First-principles data

With PBEsol, we obtain for a neutral Zr-on-Co antisite in Zr3Co2Au (P4/mmm) (24-atom cell, from the pure elements) a defect formation enthalpy ΔHf of 1.69 eV.
With PBEsol, we obtain for the (110) face of tetragonal Mg₄ZrAg₅ (P4/mmm, tetragonal) (9.0 Å film) a surface energy per unit area of 1.12 J m⁻².
Calculations on the (010) face of orthorhombic KHg₂AlS₄ (I222, orthorhombic) (11.2 Å film) with HSE06 yield a theoretical band gap Eg of 3.00 eV.
With PBEsol, we obtain for the (112̄0) face of hexagonal Ba₂AgAuAs₂ (P6̄m2, hexagonal) (9.1 Å film) an E_vac − E_VBM of 3.47 eV.
With WC, we obtain for the (100) face of orthorhombic Ag₂S₃ (Fdd2, orthorhombic) (6.0 Å film) an E_vac − E_VBM of 5.52 eV.
With HISS, we obtain for a (11-20) film of SrRh2Zn (about 11 Å thick (on the ordered crystal's own axes), with Co for the outermost Rh) a magnetic moment of 0.40 μB per atom.
Calculations on a neutral V vacancy in CsVN2 (Fd-3m) (32-atom cell) with r²SCAN+rVV10 yield a theoretical widest band gap in the vicinity of the Fermi level of 0.735 eV and a theoretical gap between the highest occupied and lowest unoccupied levels of 0.000 eV.
Calculations on monoclinic W₆Ag (C2/m, monoclinic) with PBEsol yield a formation enthalpy of 0.33 eV/atom.
Calculations on Mg2CdHg5S8 (I-42m) with r²SCAN50 yield a theoretical band gap Eg of 3.69 eV.
Calculations on a neutral oxygen-site vacancy (2-fold site) in orthorhombic MgSn₂O₃ (Pmmn, orthorhombic) (24-atom cell, from the pure elements) with MACE-MPA-0+D3(BJ) (machine-learned potential) yield a defect formation enthalpy ΔHf of 4.33 eV.
Calculations on a neutral zirconium-site vacancy (site 1 of 3) in orthorhombic Zr₅CN₄ (Immm, orthorhombic) (30-atom cell) with PBEsol yield a DOS within ~0.4 eV of EF of 0.247 states/eV per atom.
With r2SCAN, we obtain for a boron dopant on a carbon site in hexagonal V₃AlC₂ (P6₃/mmc, hexagonal) (1 in 16) a DOS within ~0.4 eV of EF of 0.469 states/eV per atom.
Calculations on orthorhombic HfZrVN₃ (Imm2, orthorhombic) with mBEEF yield a magnetic moment of 0.37 μB per atom.
Calculations on the (001) surface of MoNi3 (Pmmn) (13.2 Å film) with r2SCAN yield a surface energy per unit area of 2.90 J m⁻².
With MS1, we obtain for a slab cut parallel to the (100) plane of La₂Rh₂Bi (about 8 Å thick (on the ordered crystal's own axes)) a DOS within ~0.2 eV of EF of 0.389 states/eV per atom.
Calculations on the (001) face of orthorhombic Ca₂AgIn (Pmma, orthorhombic) (10.5 Å film) with PBEsol yield a surface energy per unit area of 0.78 J m⁻².